Computed values

r2SCAN gives W substituting for Al at the Σ3 (112)[1-10] symmetric tilt grain boundary in CsCl-type NiAl (1.24 solute atoms per nm²) a d_min(W-Ni) of 2.47 Å, a d_min(W-Al) of 2.57 Å and a GB expansion along the plane normal, referenced to the clean GB of 0.03 Å.